Calculated properties

Task: estimate the DFT (PBE) result for an ultrathin sheet of ordered InTe0.5Se0.5 (-2% biaxial strain in its plane) (remark: doubtful).
Answer: CBM depth below vacuum 4.12 eV

Q: What does DFT (PBEsol) give for GeSiO4 (I41md) (+2.25% uniaxial strain along [001])?
A: The unit cell dimension a is 6.051 Å, the c-axis lattice parameter is 5.701 Å, the mass density is 5.240 g cm⁻³, the mean nearest-neighbour (NN) spacing is 1.805 Å, the shortest O–neighbor distance in the first coordination shell is 1.785 Å and the largest O–ligand distance in the first coordination shell is 1.903 Å.